## W contact on AlGaAs₂ (110)
r2SCAN results
interfacial energy σ: 1.89 J m⁻²

## GeSe (001)/CaMg₂As₂ (0001) heterojunction
r2SCAN+rVV10 with HSE06 band edges results
Ev(GeSe) - Ev(CaMg₂As₂): 0.0185 eV
Ec(GeSe) - Ec(CaMg₂As₂): -0.492 eV